Simulation summary

At the optB88-vdW//rev-vdW-DF2 level, Al(CH3)3Cl* dissociating to Al(CH3)2Cl* + CH3* on Al/Cu-terminated θ-CuAl2 (101) (remark: the same calculation in rev-vdW-DF2 missed its lab check) shows a reaction barrier measured from the adsorbed reactant of 0.18 eV.
At the DFT (r2SCAN) level, the complex formed by a vacancy on the zinc sublattice and aluminum replacing zinc (V_Zn–Al_Zn) in zinc-blende ZnS (charge -1, atom: S with 1 Al at 2.21 Å and 2 Zn at 2.31 Å, 2.2 Å from the defect) shows a ground-state Bader charge of S of -1.16 e and a Bader charge difference Δq of S (defective minus pristine crystal) of -0.22 e.